RPA@r2SCAN run on Co3NiB4 (Cm) finished: ΔE_mix vs. Cmcm NiB and Cmcm CoB = -0.624 meV per atom